DFT results

Experimentally, ZrSi (B27, Pnma) has a formation enthalpy of -35.3 kcal/mol (298 K).
Task: estimate the RPBE//rev-vdW-DF2 result for beta-zirconium monosilicide.
Answer: E_form -0.92 eV/atom

Task: estimate the r²SCAN result for a freestanding (111) thin film (t = 1.1 nm) of elemental rhodium (Fm-3m) (slab of 5 atomic layers, ordered Cl adlayer (8 atoms/nm²) on the top surface) (remark: not checked against measurements; the adsorbed atoms are so close that they probably repel and overlap; for the clean film: magnetic here, unlike the bulk, perhaps spuriously).
Answer: [E(slab + n Cl) − E(slab) − (n/2) E(Cl2)]/n without ZPE -1.35 eV